Simulation summary

Compound & System & Functional & Remark & Result \\
\hline
elementary step CHCCHC(C)CHC* + * → CCHC(C)CHC* + CH* on Ru(10-11) & - & RPBE//rev-vdW-DF2 & - & activation barrier from the adsorbed reactant 0.65 eV \\
elementary step H2O* → OH* + H* on O-covered Rh(111) with 11.9 preadsorbed O atoms per nm² & surface cell area 1.01 nm² & optB88-vdW//rev-vdW-DF2 & the same calculation in rev-vdW-DF2 missed its lab check on clean surfaces' barriers & activation barrier from the adsorbed reactant 1.59 eV; reverse activation barrier from the separately adsorbed products 0.18 eV; energy of the transition state relative to the gas-phase reactant 0.87 eV; energy of the transition state less that on the clean surface, both relative to the gas 0.44 eV \\
elementary step Al(CH3)Cl2* + * → AlCl2* + CH3* on Mo(321) & - & rev-vdW-DF2 & this method missed its lab check & activation barrier from the adsorbed reactant 0.36 eV; energy of the transition state relative to the gas-phase reactant -2.76 eV \\
dissociation of adsorbed CH2CC(O)CHCCC into adsorbed CHCC(O)CHCCC and H on Ir(211) & - & r2SCAN+rVV10//rev-vdW-DF2 & the same calculation in rev-vdW-DF2 missed its lab check & activation barrier from the adsorbed reactant 0.83 eV \\
cleavage of surface-bound AlBr into adsorbed Al and Br atoms on the Al-terminated (110) facet of Al3Ta & - & r2SCAN+rVV10//rev-vdW-DF2 & the same calculation in rev-vdW-DF2 missed its lab check; the surface itself rearranges; the saddle is mainly another motion than the bond's breaking & activation barrier from the adsorbed reactant 0.16 eV \\
the reaction Ti(Cp)* → Ti(cyclo[CCHCHCHCH])* + H* on Si-terminated C54-TiSi2(111) & - & rev-vdW-DF2 & this method missed its lab check; the barrier may be too low, as DFT didn't follow the whole path & activation barrier from the adsorbed reactant 1.84 eV \\